Calculated properties

According to DFT (PBEsol), a neutral N interstitial in ScIn₂AlN₄ [C2/m] (32-atom cell) has a net magnetic moment of the simulation cell (spin only) of 1 μB and a largest local magnetic moment (spin contribution) of 0.244 μB.
At the PBE+D3 level, a neutral Ga interstitial in InGa₄AlN₆ [P3m1] (36-atom cell) shows a net magnetic moment of the simulation cell (spin only) of 1 μB and a largest local magnetic moment (spin contribution) of 0.266 μB.
According to optB88-vdW, a neutral Y vacancy in YSc2InN4 [R3m] (32-atom cell) (remark: doubtful) has a net magnetic moment of the simulation cell (spin only) of 0.464 μB and a largest local magnetic moment (spin contribution) of 0.181 μB.
At the LAK level, a neutral Sc vacancy (site 2 of 2) in ordered Sc₀.₇₅In₀.₂₅N [P4/mmm] (32-atom cell) (remark: doubtful: the moment doesn't fit the electron count, so bands are partly filled on this k-mesh) shows a net magnetic moment of the simulation cell (spin only) of 1.595 μB and a largest local magnetic moment (spin contribution) of 0.251 μB.
According to r²SCAN+D3(BJ)-ATM, a neutral Zn vacancy in Mg₂ZnO₃ [P3̄m1] (24-atom cell) has a net magnetic moment of the simulation cell (spin only) of 2 μB and a largest local magnetic moment (spin contribution) of 0.232 μB.
According to r²SCAN+D4, substitutional Te on the I site (site 1 of 3) in Cs₂Mg₂Br₃I₃ [Pm] (16.7% Te) (remark: doubtful) has a net magnetic moment of the simulation cell (spin only) of 0.333 μB and a largest local magnetic moment (spin contribution) of 0.160 μB.
At the HSEsol level, substitutional Zn on the Na site in Na₂SiO₃ [Cmc2₁] (12.5% Zn) (remark: doubtful) shows a net magnetic moment of the simulation cell (spin only) of 0.000 μB and a largest local magnetic moment (spin contribution) of 0.000 μB.
According to r2SCAN meta-GGA, a neutral B interstitial in BN [P-6m2] (48-atom cell) has a net magnetic moment of the simulation cell (spin only) of 1 μB and a largest local magnetic moment (spin contribution) of 0.168 μB.
At the HSE06 hybrid DFT level, substitutional In on the W site (next to 6 S) in ordered WS₁.₅Te₀.₅ [P3̄m1] (25% In) (remark: doubtful) shows a net magnetic moment of the simulation cell (spin only) of 0.082 μB and a largest local magnetic moment (spin contribution) of 0.020 μB.
According to r2SCAN meta-GGA, substitutional N on the O site (4-fold site) in fergusonite YNbO₄ [C2/c] (3.12% N) has a net magnetic moment of the simulation cell (spin only) of 1 μB and a largest local magnetic moment (spin contribution) of 0.577 μB.
According to TPSS, substitutional Nb on the Sn site (site 3 of 4) in ordered SnS₁.₅Se₀.₅ [P1] (1 in 8) (remark: doubtful: the moment doesn't fit the electron count, so bands are partly filled on this k-mesh) has a net magnetic moment of the simulation cell (spin only) of 0.556 μB and a largest local magnetic moment (spin contribution) of 0.278 μB.
At the DFT (PBE) level, substitutional Pb on the Ga site in Ga₃ScAl₂N₆ [P31m] (16.7% Pb) shows a net magnetic moment of the simulation cell (spin only) of 0.937 μB and a largest local magnetic moment (spin contribution) of 0.139 μB.